Formula & Case & Theory & Remark & Hf 4f7/2 chemical shift referenced to the substrate's own Hf 4f7/2 line [eV] & ΔBE_initial(Hf 4f7/2) vs. substrate peak [eV] & Final-state relaxation term in BE(Hf 4f7/2) − BE(substrate Hf 4f7/2) [eV] \\
\hline
monoclinic HfO2 (-111) surface after fluorination (18.3 × 10¹⁴ F atoms/cm²) & surface Hf atom (bonded to 4 F and 4 O; 2.2 Å below the adsorbate-free surface's top heavy atom; one of 2 alike) beside intact adsorbed benzotriazole, coverage 0.76 per nm² & r²SCAN ΔSCF on r²SCAN+rVV10 geometries & its lab check passed, but had no case like this; the surface is metastable, as it has a lower form; a bond of the surface opens; less sure for a transition metal in a compound & 0.89 & 0.56 & 0.33 \\